compound	case	functional	remark	result
amorphous form of Ga2O3	Ga atom (bonded to 5 O; 3.78 Å from the defect) at an O vacancy (charge +2; the missing O was bonded to 3 Ga; nearest metals Ga at 1.7 Å, Ga at 2.1 Å, Ga at 2.8 Å, Ga at 3.1 Å and Ga at 3.6 Å)	DFT-r2SCAN	such values missed their lab check; a learned potential made the glass; includes a lasting rearrangement of the glass	NQCC C_Q for Ga-71 -19.1 MHz; η_Q 0.76
amorphous gallium-zinc oxide (5:1 Ga:Zn)	Ga atom (bonded to 4 O at 1.80 to 1.87 Å), defect-free, melt-quenched sample 7	r²SCAN with semicore states	such values missed their lab check; a learned potential made the glass	NQCC C_Q for Ga-71 -8.6 MHz
amorphous gallium-zinc oxide (2:1 Ga:Zn)	Ga atom (with a share of the trapped electrons; neighbours O at 1.89, 1.90 and 2.06 Å; nearest metal Ga at 2.43 Å; 1.8 Å from the defect) at an O vacancy (charge 0; the missing O was bonded to 3 Ga; nearest metals Ga at 1.3 Å, Ga at 1.8 Å, Ga at 2.9 Å, Zn at 3.4 Å and Ga at 3.5 Å)	DFT-r2SCAN	such values missed their lab check; a learned potential made the glass; includes a lasting rearrangement of the glass	NQCC C_Q for Ga-71 30.8 MHz; η_Q 0.82
amorphous indium-gallium oxide (1:5 In:Ga)	Ga atom (bonded to 5 O; 3.10 Å from the defect) at interstitial H (charge -1; as H on metal; nearest metals Ga at 1.5 Å, Ga at 2.7 Å, Ga at 2.8 Å, Ga at 2.9 Å and Ga at 3.1 Å)	HSE06 on r²SCAN geometries	such values missed their lab check; a learned potential made the glass; usually not the lowest form at this charge; the sign means little, as η is near 1	NQCC C_Q for Ga-71 18.8 MHz
amorphous In-Ga oxide (In:Ga = 1:2)	Ga atom (bonded to 5 O; 3.23 Å from the defect) at an O vacancy holding one H (charge -1; as H on metal; the missing O was bonded to 1 In and 2 Ga; nearest metals Ga at 1.7 Å, Ga at 1.9 Å, In at 2.2 Å, In at 3.2 Å and Ga at 3.5 Å)	HSE06 on r²SCAN geometries	such values missed their lab check; a learned potential made the glass; the structure isn't a minimum in HSE06; metals trap two of the electrons, and in HSE06 such forms are almost never as stable as charge +1	NQCC C_Q for Ga-71 12.4 MHz
amorphous In-Ga-Zn oxide (In:Ga:Zn = 1:4:1)	Ga atom (bonded to 4 O at 1.82 to 1.88 Å) (the higher in coupling of 2 such), defect-free, quenched sample 8	r²SCAN with semicore states	such values missed their lab check; a learned potential made the glass	NQCC C_Q for Ga-71 13.7 MHz